Computed values

DFT-r2SCAN gives an O atom (bonded to 1 In and 2 Zn; 3.26 Å from the defect) at interstitial H (charge -1; as a hydroxyl; nearest metals Zn at 2.2 Å, In at 2.4 Å, Zn at 2.4 Å, Zn at 2.7 Å and Zn at 3.0 Å) in amorphous In-Ga-Zn oxide (In:Ga:Zn = 1:1:2) (remark: not checked against measurements; a learned potential made the glass; it may ionize in a larger cell; metals trap two of the electrons, and in HSE06 such forms are almost never as stable as charge +1; without the cell's charged background, about 0.2 eV higher per unit of positive charge; with the core hole its sign may differ) an initial-state O 1s binding-energy shift (relative to its element's mean in the defect-free film) of -0.48 eV and an initial-state O 1s binding-energy shift (relative to the same atom without the defect) of 0.01 eV.
DFT-r2SCAN predicts that an O atom (bonded to 2 In and 1 Ga; 3.80 Å from the defect) at an O vacancy (charge 0; the missing O was bonded to 2 In and 2 Ga; nearest metals In at 2.0 Å, Ga at 2.0 Å, Ga at 2.4 Å, In at 2.9 Å and In at 3.4 Å) in indium gallium oxide (amorphous, 1 In per 1 Ga) (remark: not checked against measurements; a learned potential made the glass; with the core hole its sign may differ) has an initial-state O 1s binding-energy shift (relative to its element's mean in the defect-free film) of 0.19 eV and an initial-state O 1s binding-energy shift (relative to the same atom without the defect) of -0.06 eV.